Computed values

## alpha-Al2O3 (R-3c, No. 167), Y_Al–Hf_Al complex, charge 0, spin 1/2, about C3 symmetry, nucleus: O with 3 Al at 1.81 to 1.96 Å and 1 Y at 2.09 Å, 4.05 Å from the atom with the most spin, mean of 3 alike
r²SCAN on HSE06 geometries results
remark: in a test radical the isotropic part was over 25% off the all-electron value
¹⁷O Fermi contact term: -1.92 MHz
uniaxial hyperfine constant b of the oxygen-17 nucleus (A∥ = a + 2b): -0.84 MHz

## monoclinic HfO2, Rh_Hf center, charge 0, spin 1/2, about C1 symmetry, nucleus: O with 3 Hf at 2.15 to 2.30 Å and 1 Rh at 2.17 Å, 2.17 Å from the atom with the most spin
DD-PBE0 on HSE06 geometries results
¹⁷O Fermi contact term: -5.72 MHz
uniaxial hyperfine constant b of the oxygen-17 nucleus (A∥ = a + 2b): -2.37 MHz
¹⁷O quadrupole coupling constant: -3.73 MHz
net spin within the atom's Voronoi cell: 0.009 electrons

## monoclinic ZrO2 (P21/c), Tc on Zr's site, charge +2, spin 1/2, about C1 symmetry, nucleus: O with 1 Tc at 1.99 Å and 3 Zr at 2.24 to 2.44 Å, 1.99 Å from the atom with the most spin
r²SCAN on HSE06 geometries results
remark: in a test radical the isotropic part was over 25% off the all-electron value
¹⁷O Fermi contact term: -6.52 MHz
uniaxial hyperfine constant b of the oxygen-17 nucleus (A∥ = a + 2b): -9.94 MHz